DFT results

Q: What does r²SCAN with HSE06 band edges give for interstitial H in Rb2PbO3 (Pnma) (in the growth that favours it most)?
A: The formation energy with Fermi level in mid gap is 0.06 eV.

Task: estimate the r²SCAN with HSE06 band edges result for Nb on Ti's site in NaCuTiS3 (Pnma) (in the growth that favours it most).
Answer: formation energy with Fermi level in mid gap 0.30 eV

Task: estimate the r²SCAN with HSE06 band edges result for a Tm_Zn center in LN-type ZnTiO3 (growth conditions most conducive to defect formation) (remark: further charges may be stable).
Answer: formation energy with Fermi level in mid gap -0.51 eV

Task: estimate the r²SCAN+rVV10 with HSE06 band edges result for a Mg_Cu center in Cu2BeSiTe4 (No. 121) (growth conditions most conducive to defect formation) (remark: further charges may be stable).
Answer: formation energy with Fermi level in mid gap 1.05 eV

Q: What does r²SCAN with HSE06 band edges give for a Si_Ga center in AgZn3GaS5 (No. 1) (1a site (0.51, 0.73, 0.2), most favorable growth conditions for the defect)?
A: The formation energy with Fermi level in mid gap is 0.47 eV.

Task: estimate the r²SCAN+rVV10 with HSE06 band edges result for a Li_i center in alpha-PtO2 (No. 186) (chemical potentials set by the host's decomposition products) (remark: further charges may be stable).
Answer: formation energy with Fermi level in mid gap 1.07 eV

Q: What does r²SCAN with HSE06 band edges give for an O_Sb center in CaCuSb (No. 194) (growth conditions most conducive to defect formation)?
A: The formation energy with Fermi level in mid gap is 2.49 eV.

Q: What does r²SCAN with HSE06 band edges give for N on O's site in Tm3B5O12 (Pmna) (site 4g at 0.25 0.34 0.25, in the growth that favours it most) (remark: further charges may be stable)?
A: The formation energy with Fermi level in mid gap is 1.44 eV.

Q: What does r²SCAN with HSE06 band edges give for a Si_Al center in zinc-blende AlP (No. 216) (growth conditions most conducive to defect formation) (remark: further charges may be stable)?
A: The formation energy with Fermi level in mid gap is -0.11 eV.

Q: What does r²SCAN with HSE06 band edges give for a N_S center in CuScS2 (No. 156) (1a site (0, 0, 0.62), most favorable growth conditions for the defect)?
A: The formation energy with Fermi level in mid gap is 1.34 eV.

Q: What does r²SCAN with HSE06 band edges give for a Sn_In center in In2TeO6 (No. 150) (Wyckoff 3f, x = 0.71, y = 0, z = 0.5, most favourable chemical potentials for this defect)?
A: The formation energy with Fermi level in mid gap is -1.03 eV.

Q: What does r²SCAN+rVV10 with HSE06 band edges give for Ho on Y's site in YCuTe2 (P3m1) (in the growth that favours it most)?
A: The formation energy with Fermi level in mid gap is 0.05 eV.

Task: estimate the r²SCAN+rVV10 with HSE06 band edges result for a V_S center in ordered W0.5Mo0.5S2 (No. 187) (2g site at (0, 0, 0.38), under growth conditions most favorable to the defect).
Answer: formation energy with Fermi level in mid gap 1.78 eV

Q: What does r²SCAN with HSE06 band edges give for a V_Zn center in Mg6CdZnO8 (No. 123) (growth conditions most conducive to defect formation) (remark: further charges may be stable)?
A: The formation energy with Fermi level in mid gap is 0.27 eV.

Q: What does r²SCAN with HSE06 band edges give for Li on Zn's site in ZnO (P63mc) (site 2a at 0 0 0, in the growth that favours it most) (remark: further charges may be stable)?
A: The formation energy with Fermi level in mid gap is 0.81 eV.

Task: estimate the r²SCAN with HSE06 band edges result for an In_Cd center in Cd2ZnO3 (No. 44) (growth conditions most conducive to defect formation) (remark: further charges may be stable; Its formation energy is below zero at every Fermi level, so either the crystal takes up this defect in bulk, or a competing phase that would limit it isn't listed).
Answer: formation energy with Fermi level in mid gap -1.38 eV